SiO2(101) surface in the α-cristobalite phase with a silanol number of 4.9 OH/nm² (single silanols), etch step (*O)3Si(NH2) + HF(g) + H2O(g) → (*O)3SiF + H2O(g) + NH3(g) (HF replacing NH2, with H2O as the proton's relay), lateral cell size: 1.63 nm² by HSE06-D3(BJ)//r²SCAN+rVV10 (remark: not checked against measurements; a proton is already shared or passed in the adsorbed state; other bonds change too) -> co-adsorption energy of both molecules before reaction (negative if bound) -1.55 eV
β-Si3N4(0001) with 6.0 OH and 6.0 NH per nm², etch step (*N)2(*NH)Si(OH) + H2O(g) + H2O(g) → (*N)(*NH)Si(OH)2 + *NH + H2O(g) (H2O breaking the Si-N back bond (to *N), with a second H2O as the proton's relay), 1.50 nm² cell by HSE06-D3(BJ)//r²SCAN+rVV10 (remark: not checked against measurements; the surface is metastable, as it has a lower form) -> co-adsorption energy of both molecules before reaction (negative if bound) -1.14 eV, reaction energy (from the separated reactants to the separated products) 0.61 eV, reaction energy (from the separated reactants to the separated products, at the best site found) 0.11 eV, reaction energy (from the separated reactants to the adsorbed products, before desorption) 0.19 eV